DFT results

## Pt3CuSi6 in R-3m
MACE-MPA-0 (machine-learned potential) results
ΔHf: -0.3 eV/atom

## TaCu5 in C2/m
DFT-PBEsol results
ΔHf: 0.1 eV/atom